Simulation summary

## SrNiO3 (P63mc), (10-10) surface, 4.6 Å film
r2SCAN+rVV10 results
electron affinity: 2.68 eV

## (110) monoclinic Si surface (P2_1/m, no. 11), film thickness: 9.7 Å, termination: H
LDA results
electron affinity: 3.84 eV

## (110) cubic K2GeF6 surface, d_slab = 8.7 Å
HSE06 results
electron affinity: 1.72 eV

## (11-20) hexagonal SrPdTe surface (P-6m2, no. 187), d_slab = 6.9 Å
sX-LDA results
remark: doubtful: this k-mesh is coarse for a metal
electron affinity: 3.54 eV

## rhombohedral CdAt2 (R-3m, no. 166), sheet, layer count 3
PBEsol+D3 results
electron affinity: 4.15 eV

## Al2BiSbO8 (Cmmm), (010) surface, 9.8 Å film
HSE06 results
electron affinity: 6.49 eV

## Ca2SiO4 (C2/c), (001) surface, 8.9 Å film
PBEsol results
electron affinity: 2.50 eV

## (001) orthorhombic LiO2 surface (Pbca, no. 61), d_slab = 3.7 Å
PBEsol results
electron affinity: 5.31 eV

## NiO2, sheet
AM05 results
electron affinity: 6.69 eV

## (11-20) rhombohedral Cd4ZnSSe4 surface (R3m, no. 160), d_slab = 6.3 Å
PBEsol results
electron affinity: 4.10 eV

## K2Na2HgAs2 (R-3m), (11-20) surface, 8.0 Å film
HISS results
electron affinity: 2.35 eV

## (11-20) rhombohedral Li4BaAs2 surface (R-3m, no. 166), d_slab = 11.1 Å
LAK results
electron affinity: 2.42 eV

## (110) cubic NaBaHgBi surface (F-43m, no. 216), d_slab = 8.5 Å
r2SCAN results
electron affinity: 3.01 eV

## PbSnTe2, (11-20) film, ~9 Å slab cut parallel to {110} of the cubic parent structure, with S occupying the outermost Te sites
rev-vdW-DF2 results
electron affinity: 3.67 eV

## GeSiO4 (Cmmm), (010) surface, 15.3 Å film
HSE06 results
electron affinity: 4.50 eV

## (100) monoclinic Al5P2As3 surface (C2, no. 5), d_slab = 13.3 Å
HISS+SOC results
electron affinity: 4.49 eV